{"compound": "amorphous In-Ga-Zn-O (In:Ga:Zn = 2:1:3)", "system": "In atom (neighbours O at 2.09, 2.10, 2.12, 2.20 and 2.25 Å; nearest metal Zn at 3.11 Å), melt-quench model no. 6, without defects", "method": "HSE06 ΔSCF on r2SCAN geometries", "remark": "not checked against measurements; a learned potential made the glass", "core-level In 3d binding-energy shift (relative to its element's mean in the defect-free film) [eV]": 0.25}